diamond cubic silicon, Pt_Si-Zn_Si associate by r2SCAN => binding energy (positive if bound) for Pt_Si[+] + Zn_Si[−] -> (Pt_Si–Zn_Si)[0] 1.68 eV, binding energy (positive if bound) for Pt_Si[0] + Zn_Si[−] -> (Pt_Si–Zn_Si)[−] 1.21 eV
baddeleyite-type hafnium dioxide, Ba_Hf-Sn_Hf associate by PBE0 (remark: some electrons of Ba_Hf–Sn_Hf(-4) may be the host's own; the host may rearrange around Ba_Hf–Sn_Hf(-4)) => binding energy (positive if bound) for Ba_Hf[2−] + Sn_Hf[2−] -> (Ba_Hf–Sn_Hf)[4−] -0.49 eV
ordered Hf₀.₅Zr₀.₅O₂ [Pc, No. 7], La_Zr-W_Hf associate, atomically ordered alloy by HSE06 (remark: some electrons of La_Zr–W_Hf(-5) may be the host's own; La_Zr–W_Hf(-5) may not be converged; some electrons of W_Hf(-4) may be the host's own) => binding energy (positive if bound) for La_Zr[−] + W_Hf[4−] -> (La_Zr–W_Hf)[5−] -0.19 eV
sapphire (aluminium oxide), Cl_O-N_O associate by HSE06 (remark: the host may rearrange around Cl_O(-1)) => binding energy (positive if bound) for Fermi energy at the conduction band edge -0.03 eV
alpha-quartz SiO2 [P3221], N on O's site next to N on O's site by PBE0 (remark: the host may rearrange around N_O–N_O(0); N_O–N_O(0) may not be converged) => binding energy (positive if bound) for N_O[0] + N_O[0] -> (N_O–N_O)[0] 1.14 eV
beta-Ga2O3 [C2/m], Cl on O's site next to Li on Ga's site by HSE06 => binding energy (positive if bound) for Cl_O[+] + Li_Ga[0] -> (Cl_O–Li_Ga)[+] 1.24 eV, binding energy (positive if bound) for Cl_O[+] + Li_Ga[−] -> (Cl_O–Li_Ga)[0] 1.55 eV, binding energy (positive if bound) for Cl_O[+] + Li_Ga[2−] -> (Cl_O–Li_Ga)[−] 1.85 eV
wurtzite gallium(III) nitride [P6₃mc, No. 186], Si_Ga-Si_Ga associate by HSE06 => binding energy (positive if bound) for Fermi energy at the valence band edge -0.59 eV, binding energy (positive if bound) for Fermi energy at mid-gap -0.59 eV, binding energy (positive if bound) for Fermi energy at the conduction band edge -0.59 eV, binding energy (positive if bound) for neutral pair from neutral constituents -0.59 eV
m-zirconium oxide, Al_Zr-Cl_O associate by HSE06 (remark: the host may rearrange around Al_Zr–Cl_O(+4); the host may rearrange around Al_Zr(+1); the host may rearrange around Cl_O(+3)) => binding energy (positive if bound) for Al_Zr[+] + Cl_O[3+] -> (Al_Zr–Cl_O)[4+] 2.04 eV
wurtzite aluminum nitride, Li_Al-O_N associate by HSE06 => binding energy (positive if bound) for Li_Al[0] + O_N[+] -> (Li_Al–O_N)[+] 0.97 eV, binding energy (positive if bound) for Li_Al[−] + O_N[+] -> (Li_Al–O_N)[0] 1.54 eV, binding energy (positive if bound) for Li_Al[2−] + O_N[+] -> (Li_Al–O_N)[−] 2.12 eV
4H-silicon carbide, Cl_C-Hᵢ associate by HSE06 => binding energy (positive if bound) for Fermi energy at mid-gap 2.02 eV, binding energy (positive if bound) for Fermi energy at the conduction band edge 0.73 eV, binding energy (positive if bound) for neutral pair from neutral constituents 2.87 eV
argutite (germanium oxide), F_O-Si_Ge associate by HSE06 => binding energy (positive if bound) for Fermi energy at the valence band edge 0.12 eV, binding energy (positive if bound) for Fermi energy at mid-gap 0.12 eV, binding energy (positive if bound) for Fermi energy at the conduction band edge 0.12 eV, binding energy (positive if bound) for neutral pair from neutral constituents 0.12 eV
β-Si3N4 [P63/m], Mg on Si's site next to Mg on Si's site by HSE06 (remark: the host may rearrange around Mg_Si–Mg_Si(0)) => binding energy (positive if bound) for Mg_Si[0] + Mg_Si[0] -> (Mg_Si–Mg_Si)[0] 1.82 eV
cubic yttrium(III) oxide, N_O-V_Y associate by HSE06 => binding energy (positive if bound) for N_O[4+] + V_Y[0] -> (N_O–V_Y)[4+] 4.73 eV, binding energy (positive if bound) for N_O[2+] + V_Y[0] -> (N_O–V_Y)[2+] 5.56 eV, binding energy (positive if bound) for N_O[2+] + V_Y[−] -> (N_O–V_Y)[+] 5.39 eV, binding energy (positive if bound) for N_O[0] + V_Y[0] -> (N_O–V_Y)[0] 4.46 eV, binding energy (positive if bound) for N_O[0] + V_Y[3−] -> (N_O–V_Y)[3−] 0.08 eV
hexagonal La2O3 [P-3m1], Ge on La's site next to a vacancy of La by PBE0 (remark: Ge_La–v_La can rearrange into a lower defect) => binding energy (positive if bound) for Ge_La[+] + V_La[3−] -> (Ge_La–V_La)[2−] 0.80 eV